Calculated properties

r²SCAN gives cubic NiCaBa₃ (Pm3̄m) a reflectivity for light of wavelength 450 nm of 55 %, a reflectivity for light of wavelength 550 nm of 58 %, a reflectivity for light of wavelength 633 nm of 61 % and a reflectivity for light of wavelength 650 nm of 62 %.
r²SCAN gives monoclinic Au₅Ge₂Sb₂ (C2/m) a reflectivity for light of wavelength 450 nm of 61 %, a reflectivity for light of wavelength 550 nm of 65 %, a reflectivity for light of wavelength 633 nm of 68 % and a reflectivity for light of wavelength 650 nm of 69 %.
r²SCAN gives tetragonal Ni₂CoZr (P4/mmm) a reflectivity for light of wavelength 450 nm of 60 %, a reflectivity for light of wavelength 550 nm of 67 %, a reflectivity for light of wavelength 633 nm of 64 % and a reflectivity for light of wavelength 650 nm of 63 %.
r²SCAN predicts that Mg2Pd3Ag (P4/mmm) has a reflectivity for light of wavelength 450 nm of 55 %, a reflectivity for light of wavelength 550 nm of 59 %, a reflectivity for light of wavelength 633 nm of 66 % and a reflectivity for light of wavelength 650 nm of 67 %.
r2SCAN+rVV10 gives BaNiGa (C2/m) a reflectivity for light of wavelength 450 nm of 43 %, a reflectivity for light of wavelength 550 nm of 47 %, a reflectivity for light of wavelength 633 nm of 51 % and a reflectivity for light of wavelength 650 nm of 52 %.
r²SCAN gives monoclinic Au₅Cu₂Pd₅ (C2/m) a reflectivity for light of wavelength 450 nm of 53 %, a reflectivity for light of wavelength 550 nm of 59 %, a reflectivity for light of wavelength 633 nm of 63 % and a reflectivity for light of wavelength 650 nm of 63 %.
r²SCAN gives monoclinic Pd₆Sr₂GeSb (C2/m) a reflectivity for light of wavelength 450 nm of 51 %, a reflectivity for light of wavelength 550 nm of 50 %, a reflectivity for light of wavelength 633 nm of 49 % and a reflectivity for light of wavelength 650 nm of 50 %.
r²SCAN gives tetragonal Ni₈As (I4/mmm) a reflectivity for light of wavelength 450 nm of 62 %, a reflectivity for light of wavelength 550 nm of 67 %, a reflectivity for light of wavelength 633 nm of 67 % and a reflectivity for light of wavelength 650 nm of 68 %.
r²SCAN gives tetragonal Ga₃CuPd₄Ca₂ (P4̄m2) a reflectivity for light of wavelength 450 nm of 53 %, a reflectivity for light of wavelength 550 nm of 65 %, a reflectivity for light of wavelength 633 nm of 69 % and a reflectivity for light of wavelength 650 nm of 70 %.
r²SCAN gives Fe2NiCu (P4mm) a reflectivity for light of wavelength 450 nm of 54 %, a reflectivity for light of wavelength 550 nm of 61 %, a reflectivity for light of wavelength 633 nm of 65 % and a reflectivity for light of wavelength 650 nm of 66 %.
r²SCAN predicts that La2GaAl7 (P-4m2) has a reflectivity for light of wavelength 450 nm of 64 %, a reflectivity for light of wavelength 550 nm of 59 %, a reflectivity for light of wavelength 633 nm of 61 % and a reflectivity for light of wavelength 650 nm of 61 %.
r²SCAN gives tetragonal Al₂Ir₂Co₂FeTi (P4̄m2) a reflectivity for light of wavelength 450 nm of 56 %, a reflectivity for light of wavelength 550 nm of 56 %, a reflectivity for light of wavelength 633 nm of 53 % and a reflectivity for light of wavelength 650 nm of 52 %.